V_In× (site 2 of 2) in ordered In₀.₅Ga₀.₂₅Al₀.₂₅As (space group R3m) (pure-element reservoirs, 32-atom supercell) was studied in PET-OMat-S (machine-learned potential), where its formation energy equals 2.82 eV.

Within GGA-PBE, a neutral In-on-Ga antisite in In2GaP3 (space group P3m1) (24-atom cell, from the pure elements) (remark: doubtful: it includes the strain energy of another functional's geometry) is found to have a formation energy of 0.35 eV.

A neutral Co-on-Al antisite in B2 CoAl (space group Pm-3m) (32-atom cell, Co-rich) was studied in PET-OMat-S (machine-learned potential), where its formation energy equals 0.52 eV.

A neutral Mg interstitial in La2MgIn9 (space group P-3m1) (36-atom cell, from the pure elements) was studied in r²SCAN, where its formation energy equals 0.12 eV.